Simulation summary

| Compound | System | Theory | Remark | Result |
|---|---|---|---|---|
| reaction Al(C2H5)(acac)* → Al(C2H5)* + acac* on Al-terminated RuAl(100) | acac: acetylacetonate | optB88-vdW//rev-vdW-DF2 | this method puts whole depositions too far uphill | reaction energy with each species adsorbed separately 1.99 eV |
| the reaction Ti(NH3)I* → TiI* + NH3* on N/Ti-terminated TiN(100) | - | optB88-vdW//rev-vdW-DF2 | this method puts whole depositions too far uphill | reaction energy with each species adsorbed separately 0.35 eV |
| the reaction CoCp2* + H* → Co(Cp)* + CpH* on Co/Si-terminated CoSi(100) | - | optB88-vdW//rev-vdW-DF2 | this method puts whole depositions too far uphill | reaction energy with each species adsorbed separately -1.97 eV |
| the reaction CH3CHC(O)CHCHCCH* → CH2CHC(O)CHCHCCH* + H* on Mo(110) | - | r²SCAN+rVV10//rev-vdW-DF2 | not checked against measurements | reaction energy with each species adsorbed separately -0.68 eV |
| amorphous SiO2 with 4.1 OH/nm² | reaction [C2H3O2]* + MoOF4 → F* + [C2H3O2]MoOF3 at a full inhibitor layer of acetic acid (bound by AcOH + OH* → C2H3O2* + H2O; 3.4 per nm²), A = 1.45 nm² per cell | HSE06-D3(BJ)//r²SCAN+rVV10 | not checked against measurements; one patch of a glass that a learned potential made; the slab has a lower form | E(adsorbed products) − E(separated reactants) -1.06 eV; E(separated products) − E(separated reactants) -0.17 eV |
| native copper oxide modeled as Cu2O(100) with 5.6 bridging OH nm⁻² | reaction HfI4 → HfI3* + I* (with one of the surface's OH pulled off it and onto the Hf in the product's settled form), A = 1.43 nm² per cell | rev-vdW-DF2//r²SCAN+rVV10 | not checked against measurements | reaction energy from the separated reactants to the adsorbed products, with the surface annealed -2.35 eV |
| formation of SiH2* and an adsorbed hydrogen atom from SiH3* on silicon-terminated C49-type TiSi2(021) (Miller indices for a < c < b) | - | RPBE//rev-vdW-DF2 | not checked against measurements | reaction energy with each species adsorbed separately 0.04 eV |
| hydrogen-covered silicon (001)-2×1 surface with a single subsurface phosphorus atom immediately under the reacting site | reaction H* + H* → H2(g) (recombinative desorption) at the two atoms of one dimer (Si-H and Si-H), A = 2.36 nm² per surface cell | rev-vdW-DF2//r²SCAN+rVV10 | not checked against measurements | ΔE_rxn (separated products) 1.11 eV; ΔEr to the adsorbed product state, prior to desorption 1.08 eV; energy required to desorb the gaseous product 0.04 eV |